ωB97M-V/SMD//B3LYP-D4 with 12 explicit outer waters gives [NiCl(OH)(H₂O)₄] in aqueous solution (octahedrally coordinated, triplet spin state) a sum of IAO charges on the outer-shell water molecules of 0.02 e. HSE06 on r²SCAN geometries gives a Zn atom (neighbours O at 1.90, 1.98 and 1.99 Å; H at 1.80 Å; nearest metal Zn at 2.70 Å; 1.8 Å from the defect) at an O vacancy holding one H (charge 0; as H on metal; the missing O was bonded to 1 In, 1 Ga and 1 Zn; nearest metals Zn at 2.0 Å, Ga at 2.2 Å, In at 2.2 Å, Ga at 3.0 Å and Zn at 3.5 Å) in In-Ga-Zn oxide (amorphous, 2:1:1 metal atomic ratio) (remark: not checked against measurements; a learned potential made the glass; the structure isn't a minimum in HSE06; it may ionize in a larger cell; the isotropic part lacks core polarization; this form is never the stable one in HSE06) a contact hyperfine coupling to the Zn-67 nucleus of 29.5 MHz, a ⁶⁷Zn hyperfine tensor eigenvalue closest to zero of 26.4 MHz, a ⁶⁷Zn hyperfine coupling Ayy (intermediate-magnitude principal value) of 27.3 MHz and a ⁶⁷Zn hyperfine coupling Azz (largest-magnitude principal value) of 35.0 MHz.